Calculated properties

[r²SCAN] O vacancy near the interface of SiO2 on polar GaN surfaces, 3.6 Å from the Ga-face GaN (0001) interface (interface 1) into the amorphous SiO2, bonded to 2 Si (remark: one site in one model; shallow levels aren't counted; a nearby site is lower; a lower state of another sort isn't counted): stable charge with the Fermi level at the VBM of GaN = 2 e, stable charge with the Fermi level at the CBM of GaN = 0.00 e
[r²SCAN] H_i near the Al2O3/GaN(0001) interface, N-face (000-1) GaN/amorphous Al2O3 interface 2, 4.6 Å on the a-Al2O3 side, bonded to 1 O in charge state +1, to 1 Al in charge state -1 (remark: one site in one model; shallow levels aren't counted; its depth differs with its charge): stable charge with the Fermi level at the VBM of GaN = 1 e, stable charge with the Fermi level at the CBM of GaN = -1 e
[HSE] N vacancy near the interface of Si3N4 on polar GaN surfaces, a-Si3N4/GaN(0001) Ga-face, interface 1, 1.2 Å into the a-Si3N4, site bonded to 1 Ga and 2 Si (remark: one site in one model; shallow levels aren't counted): stable charge with the Fermi level at the VBM of GaN = 3 e, stable charge with the Fermi level at the CBM of GaN = -1 e